First-principles data

compound & space group & system & theory & remark & total energy minus that of the P2/m configuration in which 67% of pairs are unlike [meV per atom] \\
\hline
PtSeS & Pm, #6 & Pm ordering, 50% unlike pairs & PET-MAD-S 1.6 (machine-learned potential) & doubtful: it includes the strain energy of another functional's geometry & 3.650 \\